At the r²SCAN level, hcp Cd shows a perceptual lightness L* of 93, a CIELAB a* of -3, a CIE b* of -2 and a CIELAB chroma C* of 3.
According to r²SCAN, SrHgPb in P63mc, No. 186 has a perceptual lightness L* of 85, a CIELAB a* of -3, a CIE b* of 2 and a CIELAB chroma C* of 3.
At the r²SCAN level, Ni6Zn2CN in P4/mmm shows a perceptual lightness L* of 74, a CIELAB a* of -6, a CIE b* of 14 and a CIELAB chroma C* of 15.
At the r2SCAN+rVV10 level, Y3ScSb2 in Immm shows a perceptual lightness L* of 65, a CIELAB a* of 3, a CIE b* of -6 and a CIELAB chroma C* of 7.
According to r²SCAN, Y2IrIn in P4/mmm, No. 123 has a perceptual lightness L* of 74, a CIELAB a* of 2, a CIE b* of 1 and a CIELAB chroma C* of 2.
At the r²SCAN level, Pd2CuZn3Al3 in P-62m, No. 189 shows a perceptual lightness L* of 84, a CIELAB a* of 1, a CIE b* of 1 and a CIELAB chroma C* of 2.
According to r²SCAN, SrMg3Sn2 in C2/m, No. 12 has a perceptual lightness L* of 80, a CIELAB a* of 1, a CIE b* of -2 and a CIELAB chroma C* of 2.
According to r²SCAN, MgMo2Ir3 in P4/mmm has a perceptual lightness L* of 83, a CIELAB a* of -1, a CIE b* of 1 and a CIELAB chroma C* of 1.